First-principles data

According to GGA-PBEsol, Ba₂PbMnO₆ in P-3m1 (spiral magnetic structure, 120° turn angle) has a max. atomic spin moment ms of 2.670 μB.